Formula & System & Method & Remark & Equilibrium trap charge state with the Fermi level at E$_{v}$ of Si$_{0.5}$Ge$_{0.5}$ [e] & Stable defect charge state at E$_{F}$ = E$_{C}$ of Si$_{0.5}$Ge$_{0.5}$ [e] \\
\hline
V_Si near the interface of SiO$_{2}$ on a strain-relaxed Si$_{0.5}$Ge$_{0.5}$(001) substrate & distance into Si$_{0.5}$Ge$_{0.5}$ from interface 2: 4.9 Å, first coordination shell of 2 Ge and 2 Si & HISS & one site in one model; shallow levels aren't counted; the defect moves or rebonds away from this site; its rebonding leaves an atom further out short of a bond & 0.00 & -2 \\